Simulation summary

Compound; Space group; Theory; Result
LaNiPt2Al4; R-3m; r2SCAN; "unscreened plasma energy of free electrons 4.64 eV; least unscreened plasma energy over polarisations 3.18 eV; lowest plasmon 15.42 eV; plasmonic quality −ε1/ε2 at 633 nm 0.23; sunlight absorbed by an opaque piece 41 %; daylight through a 10 nm film 38 %"
Sr5Au3; #140; r2SCAN; "permittivity at 633 nm (ε1) -11; permittivity at 633 nm (ε2) 10"
V2IBr3; #12; r²SCAN+U+rVV10; "Neel temperature 25 K; mean field temperature 67 K; Curie Weiss temperature -95 K"
BaCu2SnS4; P3121; r2SCAN; "mean Bader charge (Ba) 1.51 e; mean Bader charge (Cu) 0.51 e; mean Bader charge (Sn) 1.52 e; mean Bader charge (S) -1.01 e"